First-principles data

Crystal & Space group & Functional & Result & measured \\
\hline
BaMo$_3$Se$_3$ & P6$_3$/m & r2SCAN & volume 22.7 Å³ per atom & - \\
NiO & P42/mmc & PBE & density 6.18 g/cm³; energy above competing phases -130 meV/atom; cohesive energy 4.78 eV/atom; states at Fermi level 0.45 per eV per atom & NiO (Fm-3m): cohesive energy 219 kcal/mol; NiO (cubic, Fm-3m): density 6.67 g/cm³ (298 K) \\
CsCrF4 & P-62m & r2SCAN & density 4.20 g/cm³; energy above competing phases -24 meV/atom; cohesive energy 4.44 eV/atom & - \\
diiodine hexaoxide & R-3 & r²SCAN+rVV10 & magnetic moment 0.00 μB per atom & - \\